PET-MAD-S 1.6 (machine-learned potential) gives BeLiAs (space group P6_3/mmc, #194) a ΔH_f of -0.54 eV atom⁻¹. BLYP predicts that IrCu5MoW (space group Amm2, #38) (remark: doubtful: it includes the strain energy of another functional's geometry) has a ΔH_f of 0.24 eV atom⁻¹. LDA predicts that 3C-carborundum has a ΔH_f of -0.26 eV atom⁻¹. When it is measured, the formation enthalpy is -65.3 kJ/mol (β, cubic, 298 K). PBE predicts that RuSc3C4 (space group Immm, #71) has a ΔH_f of -0.54 eV atom⁻¹. MACE-MPA-0 (machine-learned potential) predicts that Ti2PbCaO6 (space group I4mm, #107) has a ΔH_f of -2.87 eV atom⁻¹. r2SCAN gives SnGeTe2 (space group P4/mmm) a ΔH_f of -0.10 eV atom⁻¹. LAK gives WSiC2 (space group P3m1) (remark: doubtful: it includes the strain energy of another functional's geometry) a ΔH_f of 0.21 eV atom⁻¹. PBE+U predicts that Ni6Cs2O7 (space group Pnnm, #58) has a ΔH_f of -1.08 eV atom⁻¹. PET-MAD-S 1.6 (machine-learned potential) predicts that Ti3NbSi4 (space group Pmmm, #47) has a ΔH_f of -0.48 eV atom⁻¹. PET-OMat-S (machine-learned potential) gives KScGa8 (space group C2/m) a ΔH_f of -0.18 eV atom⁻¹. MACE-MPA-0 (machine-learned potential) gives NiRuSi2 (space group Pmn2_1, #31) a ΔH_f of -0.59 eV atom⁻¹. PBEsol predicts that ferrous tantalate (space group P4_2/mnm, #136) (FM) has a ΔH_f of -2.44 eV atom⁻¹. r2SCAN+rVV10 predicts that SnGeO2 (space group Imma, #74) has a ΔH_f of -1.31 eV atom⁻¹. LAK gives PbHgSSe (space group R3m) a ΔH_f of -0.28 eV atom⁻¹. PW91 predicts that HgZn3Te4 (space group Amm2, #38) (Imm2 ordering) (remark: doubtful: it includes the strain energy of another functional's geometry) has a ΔH_f of -0.38 eV atom⁻¹. PBE+D3(BJ) gives AlB3N3As (space group Pmm2, #25) a ΔH_f of -0.07 eV atom⁻¹. PBE+D3(BJ) predicts that TaMoS4 (space group P-6m2) has a ΔH_f of -1.07 eV atom⁻¹. PBEsol predicts that ZnCdO2 (space group P-4m2, #115) (remark: doubtful: it includes the strain energy of another functional's geometry) has a ΔH_f of -1.19 eV atom⁻¹. r2SCAN predicts that ZnCuO2 (space group P-6m2, #187) (remark: doubtful) has a ΔH_f of -1.05 eV atom⁻¹. PBEsol predicts that NbCrSe4 (space group Cmmm, #65) has a ΔH_f of -0.49 eV atom⁻¹. PBEsol predicts that GeTiO3 (space group Amm2, #38) (remark: doubtful: it includes the strain energy of another functional's geometry) has a ΔH_f of -2.23 eV atom⁻¹. PBE predicts that Sn2CuAu (space group P3m1, #156) has a ΔH_f of -0.13 eV atom⁻¹. rev-vdW-DF2 gives MoTaO4 (space group P-6m2, #187) a ΔH_f of -2.24 eV atom⁻¹. LAK gives AlTa4Te4Se4 (space group F-43m, #216) (remark: doubtful: it includes the strain energy of another functional's geometry) a ΔH_f of -0.61 eV atom⁻¹.